Computed values

r²SCAN+rVV10//rev-vdW-DF2 gives the elementary step HCOOH* → HCOO* + H* on C<sub>2</sub>H<sub>5</sub>-covered Ru(10-15) with 5.9 preadsorbed C<sub>2</sub>H<sub>5</sub> per nm² (1.35 nm² cell) (remark: the same calculation in rev-vdW-DF2 missed its lab check on clean surfaces' barriers; the layer has a lower arrangement that the search missed; the layer rearranges into a higher form than its reference, and a lower one may exist; the search may have missed a lower arrangement of the layer; any barrier to entering the layer is left out) an E<sub>TS</sub> relative to the gas-phase reactant of -0.44 eV.

HISS gives Mg on Zr's site in monoclinic ZrO2 [P21/c] (net spin 1 μB at charge -1 and 0 μB at charge -2) (remark: one charge is never the lowest (negative U); such values missed their lab check) a full width at half maximum of the emission band at 0 K for electron capture at charge -1 of 0.63 eV.

RPBE predicts that diffusion of the F interstitial or interstitialcy along the Σ7 (21-30) twin boundary in WC-type TaN (remark: not checked against measurements) has a defect segregation energy with respect to bulk TaN (negative = bound) of -3.94 eV.

r²SCAN+rVV10 gives one NH3 molecule in a-SiO_x with x = 1.5 (simulation cell: Si<sub>44</sub>O<sub>66</sub>) (at one cell's lowest site, centred 2.84 Å from the nearest atom of the undisturbed glass, closest contact H to O 2.22 Å, at rest) (remark: the glass is a bond-switching model) a QTAIM charge of the molecule of 0.05 e, a longest intramolecular bond length of 1.020 Å, a maximum displacement magnitude among the glass matrix atoms of 0.13 Å and a distortion energy of the glass matrix of 0.07 eV.

HSE06 on r²SCAN geometries predicts that SiGe (F-43m) with Pb on 1.56% of the Ge sites (3.7×10²⁰ cm⁻³) (ordered alloy, periodic array of neutral dopants, at the undoped r2SCAN lattice, no spin-orbit coupling) (remark: this method missed its lab check) has a calculated doping-induced band gap change between the host-like band edges of -0.029 eV.

r²SCAN on r²SCAN+rVV10 geometries gives an O atom (bonded to C, and to 2 Mo of the surface; one of 2 alike) of intact adsorbed tricarbonyl(1,3-cyclohexadiene)ruthenium on Mo(110), with half a layer of O in threefold hollows (2×1) (coverage 0.89 per nm²) (remark: a bond of the surface opens) a Bader atomic charge q(O) in the electronic ground state of -1.14 e, a QTAIM charge of O in the presence of the core hole, including the hole's charge of -0.76 e, a number of electrons gained by the adsorbate on core-hole formation from Bader analysis, which overestimates the charge transfer of 0.83 and a difference between the highest and lowest initial-state O 1s shifts of like atoms of 0.26 eV.

DFT-r2SCAN predicts that an In atom (bonded to 6 O; 2.36 Å from the defect) at an O vacancy (charge +2; the missing O was bonded to 3 In; nearest metals In at 1.8 Å, In at 2.4 Å, In at 2.5 Å, In at 3.2 Å and In at 3.3 Å) in amorphous oxide with a metal composition of In:Ga:Zn = 10:1:1 (remark: such values missed their lab check, which had only other elements; a learned potential made the glass) has a ¹¹⁵In NMR quadrupolar coupling parameter C_Q of -257 MHz and a η<sub>Q</sub> of 0.80.

HSE06 on r²SCAN geometries gives a Zn atom (bonded to 4 O; 2.27 Å from the defect) at interstitial H (charge +1; as a hydroxyl; nearest metals Zn at 2.3 Å, In at 2.7 Å, Zn at 2.8 Å, In at 2.9 Å and Zn at 3.0 Å) in amorphous In-Zn-O with In:Zn = 1:2 (remark: such values missed their lab check; a learned potential made the glass; includes a lasting rearrangement of the glass) a ⁶⁷Zn quadrupole coupling C_Q (eQV_zz/h) of -25.1 MHz.

B3LYP-D4/C-PCM gives INT3 of Si-N bond hydrolysis in the SiF<sub>3</sub>-N(CH<sub>3</sub>)<sub>2</sub> cluster model of SiCN in water (3 further explicit waters, in pure water, associative path; at this point: adduct) a Si-N bond distance (bond to the leaving group) of 1.982 Å, a Si-O bond length (entering group) of 1.637 Å and an angle of the new bond relative to the bond to the leaving group of 88 deg.

PBE0-D3(BJ)/SMD//B3LYP-D4 with no outer waters gives the aqueous conversion of [Mg(C2H3O2)(OH)(H2O)4] (octahedral, singlet, ligand bound by 1 carboxyl O) to [Mg(C2H3O2)(OH)(H2O)3] (octahedral, singlet, ligand bound by 2 carboxyl O) (balanced by liquid water; ligand, in any protonation state: acetate) (remark: not checked against measurements) a change in standard Gibbs free energy at 25 °C of -1.5 kJ mol⁻¹.

ωB97M-V/C-PCM//B3LYP-D4 gives H<sub>3</sub>PO<sub>4</sub>-induced Ge–F bond rupture in Ge(OH)<sub>3</sub>-F in aqueous media (3 further explicit waters, etchant at 1 mol/L, associative path) (remark: this method missed its lab check) a ΔG‡ at 25 °C (maximum rise in G from the reactants or any prior minimum) of 57.1 kJ mol⁻¹ and a base-10 logarithm of the per-bond Eyring rate in s⁻¹ at 25 °C and an etchant concentration of 1 mol L⁻¹ of 2.8.

DFT-r2SCAN predicts that interstitial O in amorphous In-Zn oxide (In:Zn = 1:3) (charge -1, with O bonded to Zn at 1.97 Å, Zn at 2.02 Å, Zn at 2.03 Å) (remark: a learned potential made the glass) has an atoms-in-molecules (AIM) charge on that oxygen atom of -0.93 e.

optB86b-vdW on r²SCAN geometries predicts that Sb diffusion by exchange with a vacancy in TaSi<sub>2</sub> [P6<sub>2</sub>22] (on Si's site, paired with a vacancy of Si, rich limits set by the pure elements or spontaneous vacancies, ignoring other compounds) (remark: the same calculation in r2SCAN missed its lab check; diffusion in real samples may be far faster) has an E<sub>a</sub> for diffusion, equilibrium c<sub>v</sub>, Ta-rich of 1.76 eV and an E<sub>a</sub> for diffusion, equilibrium c<sub>v</sub>, Si-rich of 2.44 eV.

ωB97M-V/SMD//B3LYP-D4 gives the Si-C bond of SiF<sub>3</sub>-CH<sub>2</sub>NH<sub>2</sub> cleaved by water in aqueous solution (a cluster model of an as-made or plasma-treated low-k film) (3 further explicit waters, in pure water, associative path) (remark: this method missed its lab check) an electronic energy of the reactant complex relative to the isolated reactants of -27.6 kJ mol⁻¹, a ΔE<sub>elec</sub> of TS1 (Si–O formation, H transfer) vs. separated reactants of -17.8 kJ mol⁻¹, an electronic energy of the first intermediate (adduct) relative to the separated reactants of -118.8 kJ mol⁻¹, a TS2 electronic energy referenced to the free reactants (Si-O bond-forming step) of -87.5 kJ mol⁻¹, an E<sub>el</sub>(INT2, adduct) − E<sub>el</sub>(separated reactants) of -92.9 kJ mol⁻¹ and an electronic energy of the third transition state (Si–C bond breaking with hydrogen transfer) with respect to the isolated reactants of 21.9 kJ mol⁻¹.

DFT-r2SCAN predicts that a regular Si-Ge bond near the interface of SiO2 on Ge(001) (0.2 Å into the amorphous SiO2 from interface 2, total charge 0, reaction: Si-Ge + HF → Si-F + H-Ge) (remark: one path at one site in one model; an end point may not be fully relaxed; the path dips below its start; only H's modes are counted; not checked against measurements) has a zero-point energy contribution to the forward reaction barrier for hydrogen (¹H) of -0.141 eV, a ΔE<sub>ZPE</sub>‡ (forward, D) of -0.099 eV, a ZPE(transition state) − ZPE(final state) for hydrogen of -0.072 eV, a zero-point shift of the backward barrier, ²H of -0.051 eV, a ZPE correction to the reaction energy (H) of -0.068 eV and a ZPE correction to the reaction energy (D) of -0.048 eV.

r²SCAN+rVV10 gives O2 adsorbed on bare β-Si3N4(10-10) (coverage 0.76 per nm², intact) (remark: a bond of the surface opens) a sum of the net atomic Bader charges over the adsorbate of -1.66 e, an E<sub>vac</sub>(after adsorption) − E<sub>vac</sub>(before adsorption) of -0.05 eV and a size of the Hirshfeld-partitioned spin moment on the adsorbed species of 0.00 μB.

RPBE on r²SCAN geometries gives a Sn-on-Al substitution (SnAl) in PtAl<sub>2</sub> [Fm-3m] (remark: not checked against measurements) a Sn impurity formation energy, referenced to bulk Sn and bulk Al of 0.79 eV.

DFT-r2SCAN gives an O atom (bonded to 2 Ga and 1 Zn; to 3 Ga without the defect; 2.61 Å from the defect) at an O vacancy with one H 2.5 Å away (charge -1; as H on metal; the missing O was bonded to 2 Ga and 2 Zn; the metals nearest to the vacant site are Zn at 1.6 Å, Ga at 2.1 Å, Ga at 2.2 Å, Zn at 2.4 Å and Ga at 3.6 Å) in amorphous Ga-Zn-O with Ga:Zn = 2:1 (remark: such values missed their lab check; a learned potential made the glass; metals trap two of the electrons) a ¹⁷O C_Q of -4.95 MHz and a η<sub>Q</sub> of 0.67.

DFT-r2SCAN predicts that an Al-on-Zn substitution paired with an Ag-on-Zn substitution (AlZn–AgZn) in zinc blende ZnS (charge 0) (remark: such values missed their lab check, which had only other elements) has a S 2p initial-state CLS (binding-energy scale, perfect-crystal reference) of one atom at a distance of 1.4 Å from the defect centre of -0.04 eV, a mean initial-state S 2p binding energy shift of 2 atoms at 3.0 Å from the defect centre, relative to the pristine crystal of 0.36 eV, a mean initial-state S 2p binding energy shift of 2 atoms at 3.1 Å from the defect centre, relative to the pristine crystal of -0.47 eV, a mean initial-state Zn 2p binding energy shift of 4 atoms at 3.3 Å from the defect centre, relative to the pristine crystal of 0.00 eV, a S 2p initial-state CLS (binding-energy scale, perfect-crystal reference) of one atom at a distance of 4.0 Å from the defect centre of 0.38 eV and a S 2p initial-state CLS (binding-energy scale, perfect-crystal reference) of one atom at a distance of 4.2 Å from the defect centre of -0.52 eV.

rev-vdW-DF2 gives the MoO<sub>2</sub>Br<sub>2</sub>* → MoO<sub>2</sub>Br* + Br* elementary reaction on Si-terminated Mo<sub>3</sub>Si ((110) facet) with an Br precoverage of 7.4 per nm² (1.35 nm² cell) (remark: this method missed its lab check on clean surfaces' barriers; only an estimate, as no saddle converged; it binds differently on the clean surface) a ΔE<sub>TS</sub> relative to the clean surface (gas-phase reference for both) of 3.89 eV.

ωB97M-V//ωB97X-D3(BJ) predicts that the gas-phase dissociative electron attachment e⁻ + SeMe(NHtBu) → SeMe + NHtBu⁻ (remark: not checked against measurements) has a 0 K thermochemical threshold energy of 1.52 eV.

optB86b-vdW on r²SCAN geometries predicts that an Au-on-Ir substitution (AuIr) in IrO<sub>2</sub> [P4<sub>2</sub>/mnm] (remark: not checked against measurements) has an Au impurity formation energy, referenced to bulk Au and bulk Ir of 3.37 eV.

DFT-HSE06 gives a Mo-on-In substitution paired with a Ga-on-In substitution (MoIn–GaIn) in bixbyite In<sub>2</sub>O<sub>3</sub> (in its lowest form at each charge) (remark: its two charges lie on unlike sites or axes; not checked against measurements) an ε(3+/2+) − E<sub>v</sub> of 1.63 eV.

r²SCAN molecular dynamics gives the recoil ejection of SiI from the surface of hydrogen-terminated silicon (111) surface (one H per topmost atom) after replacing 5.2 hydrogen atoms per square nanometer with iodine (kick along the outward normal to the group SiI as a whole, which has 3 Si-Si bonds to the surface and whose Si lies 2.45 Å below the highest atom, 1.15 nm² cell at 0 K, one trajectory after a recoil of 29.17 eV, the departing fragment being the kicked atoms with any ligands that hung on them, less any that have broken away) a rise of the leaving fragment at t = 64.91 fs of 3.55 Å, a rise of the leaving fragment at t = 74.87 fs of 4.05 Å and a rise of the leaving fragment at t = 124.79 fs of 4.54 Å.